Computed values

crystal  space group  theory  remark  magnetic moment per atom [Bohr magnetons per atom]  experimental value
Co21Ge2B6  Fm-3m  r²SCAN  -  0.85  saturation moment per atom 0.406 μB (Cr23C6 type)
LaCdAsO  R-3m  r²SCAN  -  0.00  -
Ga₃Ru₂La₂  #2  r²SCAN  -  0.00  -
Na2TiGeO5  P4/nmm  HSE  -  0.00  -
VNiCaO₅  #2  r2SCAN+U  -  0.00  -
Cu16ZnGa6ZrB8S32  P1  r2SCANh  -  0.00  -
MoAl₆InAg₈F₃₂  #2  r²SCAN  the magnetic order is undecided  0.06  -
RuTh₁₃SrS₁₃  #63  r2SCAN+rVV10  -  0.00  -
OsY₃O₇  #63  r²SCAN  -  0.00  -
GaMg₂Sr₂LiN₄  #11  r²SCAN  -  0.00  -
NbTi₁₅CuPb₇O₄₀  #8  r2SCANh  -  0.00  -
V₈Mg₇O₁₅  #71  r²SCAN  -  0.00  -